Simulation summary

Calculations on Zn3AgBa4 (Pmm2, orthorhombic) with HSE06 hybrid DFT yield a density of states within about 0.4 eV of the Fermi energy of 0.809 states/eV per atom.
Calculations on PdMo2V3(110) (P4/mmm, tetragonal) (slab thickness = 8.7 Å) with SOGGA yield a work function Φ of 4.65 eV.
With PET-OMat-S (machine-learned potential), we obtain for RhNiF6(10-10) (R-3, rhombohedral) (slab thickness = 5.7 Å) an E_surf of 0.42 J/m2.
Calculations on Sn3TeSe3 (P2_1/m, monoclinic) with BEEF-vdW yield a density of states within about 0.4 eV of the Fermi energy of 0.383 states/eV per atom.
Calculations on V3B2 (P4/mbm, tetragonal) with MS-PBEl yield a density of states within about 0.4 eV of the Fermi energy of 0.375 states/eV per atom.
With MACE-MPA-0 (machine-learned potential), we obtain for Cu3Sn2Bi (P63/mmc) (remark: without LO-TO splitting) a highest Γ-point phonon frequency of 189 cm⁻¹.
With PET-OMat-S (machine-learned potential), we obtain for a Ga-on-Ta substitution (Ga(Ta)) in rhombohedral TaBiBa2O6 (1 in every 4 substituted) an energy of substitution of 6.53 eV.
Calculations on the (110) surface of TiGeO4 (C2/m) (10.5 Å film) with r2SCAN+D3(BJ) yield a CBM depth below vacuum of 4.72 eV.
With PBEsol+SOC, we obtain for AlW(111) (Fd-3m, cubic) (slab thickness = 10.8 Å) a density of states within about 0.2 eV of the Fermi energy of 0.502 states/eV per atom.
Calculations on a neutral Pt-on-Zr antisite defect (Pt(Zr)) in PtV3Zr2 (P6_3/mmc, hexagonal) (calculated in a cell of 36 atoms) with BEEF-vdW yield a density of states within about 0.4 eV of the Fermi energy of 1.094 states/eV per atom.
Calculations on AlPtLu(010) (Pnma, orthorhombic) (slab thickness = 8.7 Å) with HSEsol+SOC yield a calculated energy band gap of 0.00 eV.
With DFT (PBEsol), we obtain for copper germanium sulphide(010) (Imm2, orthorhombic) (slab thickness = 16.5 Å) an E_surf of 0.39 J/m2.